First-principles data

compound & theory & remark & log10 of the upper-bound first-order rate constant (s⁻¹) in the high-pressure limit at 200 °C & log10 of the upper-bound first-order rate constant (s⁻¹) in the high-pressure limit at 300 °C & log10 of the upper-bound first-order rate constant (s⁻¹) in the high-pressure limit at 400 °C \\
\hline
gas-phase reaction Hf(NMe2)(OMe)3 → Hf(OMe)3 + NMe2 & a collision-limit estimate on CCSD(T)//PBE0-D3(BJ) & not checked against measurements & -21.3 & -14.0 & -8.8 \\
the gas-phase reaction [Ga(OtBu)3]2 → 2 Ga(OtBu)3 & a collision-limit estimate on r2SCAN-D4//PBE0-D3(BJ) & not checked against measurements & -0.5 & 3.2 & 5.7 \\
gas-phase reaction W(OH)6 → W(OH)5 + OH & a collision-limit estimate on CCSD(T)//PBE0-D3(BJ) & not checked against measurements & -16.7 & -10.6 & -6.3 \\
gas-phase reaction CoEt(CO)4 → CoEt(CO)3 + CO & a collision-limit estimate on ωB97M(2)//PBE0-D3(BJ) & not checked against measurements & 6.0 & 8.0 & 9.4 \\